compound & symmetry & theory & V/N [Å^3/atom] \\
\hline
monoclinic LaMnRhO4 & P21, No. 4 & r2SCAN+U & 12.4 \\
triclinic Hf2GeO2 & P-1, No. 2 & DFT (r2SCAN) & 15.1 \\
PdGa2Se4 & C2/m & r2SCAN+rVV10 & 22.8 \\
orthorhombic Y3Ge & Pnma, No. 62 & DFT (r2SCAN) & 28.4 \\